When Ba₂FeNbO₆ (space group P4/mmm, #123) is calculated with HSE06 (remark: not the ground state), the largest spin moment on one atom is 4.235 μB.
When a sheet of MnZnPCl (space group R3m) (3 layers) is calculated with LDA (remark: not the ground state), the largest spin moment on one atom is 4.147 μB.